{"compound": "trigonal In₃AlAs₂Sb₂", "space_group": "P3m1", "system": "Ge_Sb (site 2 of 2), 1 in 8", "method": "AM05", "theoretical energy gap between occupied and unoccupied states [eV]": 0.000}
{"compound": "orthorhombic ZrPdSi", "space_group": "Pnma", "system": "Zn_Pd, 1 in 8", "method": "LDA", "theoretical energy gap between occupied and unoccupied states [eV]": 0.000}
{"compound": "Ti₄AlN₃ MAX phase", "system": "As_Al, 12.5% As", "method": "PBEsol", "theoretical energy gap between occupied and unoccupied states [eV]": 0.000}
{"compound": "triclinic In₂GaPAs₂", "space_group": "P1", "method": "optB86b-vdW", "theoretical energy gap between occupied and unoccupied states [eV]": 0.040}